First-principles data

Crystal, Symmetry, Case, Functional, Remark, Result
a-InGaZnO (In:Ga:Zn = 1:4:1), -, "O atom (bonded to 3 Ga and 1 Zn; to 3 Ga without the defect; 2.62 Å from the defect) at interstitial H (charge -1; as H on metal; nearest metals Ga at 1.6 Å, Zn at 2.7 Å, Ga at 3.1 Å, Ga at 3.2 Å and Zn at 3.3 Å)", r²SCAN, "not checked against measurements; a learned potential made the glass; usually not the lowest form at this charge; without the cell's charged background, about 0.2 eV higher per unit of positive charge; with the core hole its sign may differ", initial-state O 1s core-level shift (CLS) from the mean O binding energy in the defect-free film -0.48 eV; defect-induced initial-state shift in the O 1s binding energy of the same atom -0.61 eV
zincblende ZnS, "F-43m, #216", Nb_Zn defect, r²SCAN, -, Bader charge of the Nb atom in charge state +3 2.01 e; Bader charge of the Nb atom in charge state +2 1.84 e; Bader charge of the Nb atom in charge state +1 1.61 e; Bader charge of the Nb atom in charge state 0 1.35 e
bare monoclinic ZrO2(-111), -, "N atom (bonded to 2 C and Ti; one of 2 alike) of intact adsorbed Ti(NMe2)4, coverage 0.75 per nm²", HSE06 ΔSCF on r2SCAN+rVV10 geometries, not checked against measurements, ΔBE(N 1s) vs. N bonded to 2 C and Ti in Ti(NMe2)4(g) -0.43 eV
a-InGaZnO (In:Ga:Zn = 1:1:2), -, "Ga atom (bonded to 4 O; 2.91 Å from the defect) at an O vacancy (charge +2; the missing O was bonded to 2 Ga and 1 Zn; nearest metals Zn at 2.6 Å, Ga at 2.9 Å, Ga at 3.0 Å, Zn at 3.1 Å and Zn at 3.2 Å)", LAK on r2SCAN geometries, such values missed their lab check; a learned potential made the glass; includes a lasting rearrangement of the glass, ⁷¹Ga quadrupole coupling constant (C_Q) 35.3 MHz
AlN, -, "Mg_Al–Ti_Al center, charge -1, spin 1/2, about Cs symmetry, nucleus: Al with 4 N at 1.85 to 1.90 Å, 3.18 Å from the atom with the most spin, mean of 2 alike", PBEsol on HSE06 geometries, -, ²⁷Al quadrupolar coupling constant 2.16 MHz; spin density integrated over the atom's Voronoi cell 0.007 electrons
the gas-phase dissociative ionization e⁻ + MnCp(CO)2(PF3) → MnCp(CO)(PF3) + CO⁺ + 2 e⁻, -, -, ωB97M-V//ωB97X-D3(BJ), not checked against measurements; the double hybrid and the other functionals disagree; a ground state's spin is unsure, thermochemical threshold E_th(0 K) 16.12 eV
ferroelectric Pca2_1 Hf0.5Zr0.5O2(001) film sandwiched between W(110) electrodes under short-circuit conditions, -, "8 cation planes thick, ordered alloy, bcc W strained to fit the film, single domain, polarization counted from cubic fluorite, with Sn in place of all the outermost cations at its top interface, polarized toward the top interface", r2SCAN+rVV10, not checked against measurements; an interface reacted, bulk-normalized out-of-plane polarization at the film's midplane 114 %
"Si(100)-(2×1) with one OH–H pair on every dimer, OH all on the same side of the row", -, "one impact of a neutral 25 eV Ar atom, θ = 0°, aim point 0.1 Å from the topmost Si atom, impact parameters 0.97 Å to H at 2.0 Å above the top and 0.73 Å to O at 1.5 Å above the top, T = 0 K", r2SCAN molecular dynamics, "not checked against measurements; the total energy wasn't well conserved; one trajectory, not a mean", final kinetic energy of the scattered Ar atom 0.73 eV; percentage of initial kinetic energy retained by the reflected argon 2.9 %